{"compound": "In3GaSe2S2", "space_group": "P3m1", "method": "HSE06@PBE", "calculated largest eigenvalue gap in the neighborhood of the Fermi level [eV]": 1.128, "calculated electronic gap between occupied and empty levels [eV]": 1.128}
{"compound": "In2Al2AsPSb2", "space_group": "Pm", "method": "PBE", "VRH shear modulus G [GPa]": 26.57, "Hill-averaged Young's modulus [GPa]": 67.75, "maximum zone-centre vibrational frequency of the computational cell [cm^-1]": 333.0, "InAlAsSb–InAlPSb mixing energy (Pm endmembers as reference) [meV/atom]": 7.610, "Poisson's ratio (Voigt–Reuss–Hill average)": 0.275, "Vickers hardness (empirical model) [GPa]": 4.013}
{"compound": "wurtzite Si0.5Ge0.5", "space_group": "P6_3mc", "system": "(11-20) slab, 9.8-Å-thick slab passivated with hydrogen", "method": "HSE06@PBE", "VBM depth below vacuum [eV]": 4.91}
{"compound": "Ti4CN", "space_group": "I-4m2", "method": "LDA", "near-Fermi-level density of states (DOS, window half-width ≈ 0.2 eV) [states/eV per atom]": 0.518}
{"compound": "CoCO3", "space_group": "R-3c", "observed": "density = 4.13 g/cm³ (given as relative density), a = 4.66, c = 15.08 Å (G0_1 type)", "method": "r2SCAN", "remark": "not the ground state", "theoretical density [g cm⁻³]": 4.271, "⟨dNN⟩ [Å]": 1.452, "lattice parameter a [Å]": 4.658, "lattice constant c [Å]": 14.77, "mean separation ⟨d⟩ between cobalt and its 6 closest neighbors [Å]": 2.098}
{"compound": "B2 AlPd", "space_group": "Pm-3m", "system": "neutral palladium monovacancy, 32-atom host supercell, Al-rich regime", "method": "PBEsol", "ΔEf [eV]": 0.06}
{"compound": "alpha-lithium gallium oxide", "system": "(11-20) slab, 7.3 Å slab", "method": "PBEsol", "surface energy σ [J m-2]": 1.66}
{"compound": "ordered Hf0.5Zr1.5NbN3", "space_group": "P-6m2", "system": "neutral zirconium monovacancy (site 1 of 2), supercell size: 48 atoms, reference: pure elements", "method": "r2SCAN", "ΔEf [eV]": 2.75}
{"compound": "anti-CdI2-type ditantalum carbide", "system": "(11-20) slab, 7.7 Å slab", "method": "PBE", "near-Fermi-level density of states (DOS, window half-width ≈ 0.2 eV) [states/eV per atom]": 0.622}
{"compound": "ditantalum silicide", "space_group": "I4/mcm", "system": "germanium substitutional on silicon, 1 out of 8", "method": "LDA", "substitution energy E_sub [eV]": 0.74}
{"compound": "orthorhombic perovskite cadmium metastannate", "system": "(001) slab, 5.5 Å slab", "method": "PBEsol", "VBM depth below vacuum [eV]": 6.34}
{"compound": "BaSrNbTiO6", "space_group": "P4/nmm", "method": "r2SCAN", "volume per atom [A^3/atom]": 12.9}
{"compound": "Mg4PdZn", "space_group": "C2/m", "system": "(100) slab, 5.0 Å slab", "method": "PBE", "near-Fermi-level density of states (DOS, window half-width ≈ 0.2 eV) [states/eV per atom]": 0.500}
{"compound": "HfWC", "space_group": "P3m1", "system": "(11-20) slab, 6.2 Å slab", "method": "r2SCAN", "surface energy σ [J m-2]": 3.20}
{"compound": "Ti2SeS", "space_group": "Imm2", "system": "(100) surface, 8.4 Å film", "method": "r2SCAN", "vacuum work function [eV]": 3.77}
{"compound": "CaCdCl4", "space_group": "C2/m", "method": "PBE+D3", "remark": "doubtful", "harmonic average of the effective mass of holes over crystal directions [m_e]": 1.242}
{"compound": "LaNbO4", "space_group": "I41/a", "system": "(001) surface, 11.5 Å film", "method": "MACE-MPA-0 (machine-learned potential)", "surface energy σ [J m-2]": 0.68}
{"compound": "full-Heusler TaFe2Al", "system": "manganese substitutional on iron, 1 out of 16", "method": "PBEsol", "remark": "doubtful", "total spin magnetic moment of the cell [Bohr magnetons]": 0.333, "largest single-site spin moment (m_max) [Bohr magnetons]": 0.177}
{"compound": "RbHg2", "space_group": "Imma", "method": "PBE", "near-Fermi-level density of states (DOS, window half-width ≈ 0.2 eV) [states/eV per atom]": 0.575}
{"compound": "Co2Cu3", "space_group": "R-3m", "system": "nickel substitutional on cobalt, x_Ni = 25%", "method": "PBE", "lattice parameter a [Å]": 2.514, "lattice constant c [Å]": 31.53, "average of the 12 shortest interatomic distances from the doping site [Å]": 2.522, "volumetric strain based on volume per atom [%]": -0.287}
{"compound": "rock salt aluminium arsenide", "space_group": "Fm-3m", "system": "(001) slab, 13.1 Å slab", "method": "rSCAN", "vacuum work function [eV]": 4.92}
{"compound": "L12 Ag3Au", "space_group": "Pm-3m", "method": "WC", "E_f [eV atom⁻¹]": -0.05}
{"compound": "ordered Hf0.5Ti0.5Si2", "space_group": "Amm2", "system": "(010) slab, 7.2 Å slab", "method": "BLYP", "calculated bandgap energy [eV]": 0.00}
{"compound": "magnesium tetrahydroaluminate", "space_group": "P-3m1", "system": "2D slab, 1 ML", "method": "PBEsol+D3(BJ)", "cleavage energy Ecl [J m-2]": 0.49}